IrSbSe in No. 31 / r2SCAN+rVV10 / magnetic moment: 0.00 μB/atom
wolframite-type MgWO4 in No. 13 / HSE / magnetic moment: 0.00 μB/atom
LiAg6In in No. 225 / r²SCAN / magnetic moment: 0.00 μB/atom
KZnInTe3 in No. 9 / r²SCAN / magnetic moment: 0.00 μB/atom
CsMoReO7 in No. 146 / r²SCAN / magnetic moment: 0.00 μB/atom
Ge2PoI2 in No. 166 / HSE06+D3 / magnetic moment: 0.00 μB/atom
FePSe in No. 14 / r²SCAN / magnetic moment: 0.00 μB/atom
LaRhSbO in No. 129 / r²SCAN / magnetic moment: 0.00 μB/atom